| compound | symmetry | functional | result |
|---|---|---|---|
| AgCaGeSr | F-43m | r2SCAN | interband contribution to ε2 at 0.5 eV 9.8; interband contribution to ε2 at 0.75 eV 34; interband contribution to ε2 at 1 eV 9.8; interband contribution to ε2 at 1.25 eV 9.7; interband contribution to ε2 at 1.5 eV 13; interband contribution to ε2 at 2 eV 18 |
| La6CoPdPt2 | R3 | r2SCAN | interband contribution to ε2 at 3 eV 9.1; interband contribution to ε2 at 5 eV 7.2 |
| Y4Mg5Ag | C2/m | r2SCAN | interband contribution to ε2 at 0.5 eV 67; interband contribution to ε2 at 0.75 eV 45; interband contribution to ε2 at 1 eV 26; interband contribution to ε2 at 1.25 eV 21; interband contribution to ε2 at 1.5 eV 21; interband contribution to ε2 at 2 eV 14 |
| Mg8Au | I4/mmm | r2SCAN | interband contribution to ε2 at 0.5 eV 110; interband contribution to ε2 at 0.75 eV 76; interband contribution to ε2 at 1 eV 50; interband contribution to ε2 at 1.25 eV 41; interband contribution to ε2 at 1.5 eV 39; interband contribution to ε2 at 2 eV 14 |
| AlNi5 | Cmmm | r2SCAN | interband contribution to ε2 at 3 eV 11; interband contribution to ε2 at 5 eV 6.1 |
| AsNi9Ti2 | P4/mmm | r2SCAN | interband contribution to ε2 at 0.5 eV 29; interband contribution to ε2 at 0.75 eV 51; interband contribution to ε2 at 1 eV 46; interband contribution to ε2 at 1.25 eV 52; interband contribution to ε2 at 1.5 eV 59; interband contribution to ε2 at 2 eV 31 |
| Ag4Au5 | I4/mmm | r2SCAN | interband contribution to ε2 at 0.5 eV 110; interband contribution to ε2 at 0.75 eV 35; interband contribution to ε2 at 1 eV 13; interband contribution to ε2 at 1.25 eV 6.4; interband contribution to ε2 at 1.5 eV 3.6; interband contribution to ε2 at 2 eV 1.6 |
| ErGe2Ni | Immm | r2SCAN | interband contribution to ε2 at 0.5 eV 45; interband contribution to ε2 at 0.75 eV 24; interband contribution to ε2 at 1 eV 21; interband contribution to ε2 at 1.25 eV 24; interband contribution to ε2 at 1.5 eV 23; interband contribution to ε2 at 2 eV 19 |
| P3Pd4Y2 | I-4m2 | r2SCAN | interband contribution to ε2 at 0.5 eV 6.1; interband contribution to ε2 at 0.75 eV 22; interband contribution to ε2 at 1 eV 31; interband contribution to ε2 at 1.25 eV 30; interband contribution to ε2 at 1.5 eV 21; interband contribution to ε2 at 2 eV 15 |
| SrPd3Au9 | C2/m | r2SCAN | interband contribution to ε2 at 3 eV 11; interband contribution to ε2 at 5 eV 5.1 |
| Al7Ba2Pd | P-4m2 | r2SCAN | interband contribution to ε2 at 3 eV 15; interband contribution to ε2 at 5 eV 5.0 |
| In2OSr6 | Fm-3m | r2SCAN | interband contribution to ε2 at 3 eV 4.0; interband contribution to ε2 at 5 eV 4.3 |
| Mg2Pd3Sn | Cmmm | r2SCAN | interband contribution to ε2 at 0.5 eV 69; interband contribution to ε2 at 0.75 eV 40; interband contribution to ε2 at 1 eV 17; interband contribution to ε2 at 1.25 eV 9.4; interband contribution to ε2 at 1.5 eV 5.9; interband contribution to ε2 at 2 eV 5.9 |
| LaMg9Ni3 | C2/m | r2SCAN | interband contribution to ε2 at 3 eV 10; interband contribution to ε2 at 5 eV 3.5 |
| CuSi2V | P4/nmm | r2SCAN | interband contribution to ε2 at 3 eV 17; interband contribution to ε2 at 5 eV 17 |
| ordered BaPt2Sn1.5Ge0.5 | P-4m2 | r2SCAN | interband contribution to ε2 at 3 eV 6.0; interband contribution to ε2 at 5 eV 7.3 |
| Pd4Pt4V | I4/mmm | r2SCAN | interband contribution to ε2 at 0.5 eV 107; interband contribution to ε2 at 0.75 eV 86; interband contribution to ε2 at 1 eV 96; interband contribution to ε2 at 1.25 eV 73; interband contribution to ε2 at 1.5 eV 56; interband contribution to ε2 at 2 eV 30 |
| Ag4Mg2Zn3 | C2/m | r2SCAN | interband contribution to ε2 at 3 eV 11; interband contribution to ε2 at 5 eV 2.6 |
| Bi2Cl8K | Cmmm | r²SCAN+rVV10 | interband contribution to ε2 at 0.5 eV 0.00; interband contribution to ε2 at 0.75 eV 0.00; interband contribution to ε2 at 1 eV 0.00; interband contribution to ε2 at 1.25 eV 0.01; interband contribution to ε2 at 1.5 eV 0.04; interband contribution to ε2 at 2 eV 0.07 |
| BaInSr | Pnma | r2SCAN | interband contribution to ε2 at 3 eV 7.5; interband contribution to ε2 at 5 eV 4.1 |
| Cu4HfY | P4/mmm | r2SCAN | interband contribution to ε2 at 0.5 eV 27; interband contribution to ε2 at 0.75 eV 22; interband contribution to ε2 at 1 eV 24; interband contribution to ε2 at 1.25 eV 26; interband contribution to ε2 at 1.5 eV 19; interband contribution to ε2 at 2 eV 22 |
| La8P3STe4 | R-3m | r²SCAN+rVV10 | interband contribution to ε2 at 0.5 eV 35; interband contribution to ε2 at 0.75 eV 9.1; interband contribution to ε2 at 1 eV 15; interband contribution to ε2 at 1.25 eV 6.0; interband contribution to ε2 at 1.5 eV 2.9; interband contribution to ε2 at 2 eV 1.7 |
| IrNi2Sc8 | C2/m | r2SCAN | interband contribution to ε2 at 3 eV 14; interband contribution to ε2 at 5 eV 7.2 |
| Y2VB6 | P6/mmm | r2SCAN | interband contribution to ε2 at 0.5 eV 11; interband contribution to ε2 at 0.75 eV 14; interband contribution to ε2 at 1 eV 14; interband contribution to ε2 at 1.25 eV 18; interband contribution to ε2 at 1.5 eV 22; interband contribution to ε2 at 2 eV 18 |